Q: What does r²SCAN+rVV10 with HSE06 band edges give for Dy on Ca's site in Ca3AsCl3 [Pm-3m] (remark: further charges may be stable)?
A: The unpaired electron count excluding 4f shells at charge +1 is 0.00 and the unpaired electron count excluding 4f shells at charge 0 is 1.

Q: What does HSE06 give for lithium at an interstitial site paired with oxygen-site carbon in monoclinic Ga2O3 (remark: the host may rearrange around C_O–Li_i(+3); the host may rearrange around C_O–Li_i(+4))?
A: The transition level (4+/3+) above Ev is 1.78 eV and the transition level (4+/3+) below Ec is 2.40 eV.

Task: estimate the r²SCAN+rVV10 with HSE06 band edges result for Cs vacancy in Cs2Te3 [Cmc21] (site 4a at 0 0.08 0, in the growth that favours it most).
Answer: formation energy with the Fermi level at midgap 0.99 eV

Task: estimate the DD-RSH-CAM result for oxygen-site fluorine in epsilon-Bi2O3 (4c (0.25, 0.25, 0.49)).
Answer: transition level (+/-) above Ev 3.73 eV and transition level (+/-) below Ec 0.22 eV